dititanium nitride (space group P42/mnm, No. 136), Br bound to the Ti vacancy, bromine with 4 N and 5 Ti in its coordination shell; DFT-r2SCAN (remark: not checked against measurements); binding energy of interstitial Br to the vacancy (positive if they attract, without zero-point energy): 3.53 eV; binding energy of interstitial Br to the vacancy (positive if they attract, with zero-point energy): 3.53 eV
cobalt monosilicide (space group P213, No. 198), Br bound to the Co vacancy, bromine with 7 Si and 6 Co in its coordination shell; r2SCAN+rVV10 on rescaled r2SCAN geometries (remark: not checked against measurements; the small cell strains the interstitial, raising its energy); binding energy of interstitial Br to the vacancy (positive if they attract, without zero-point energy): 4.25 eV; binding energy of interstitial Br to the vacancy (positive if they attract, with zero-point energy from r2SCAN): 4.27 eV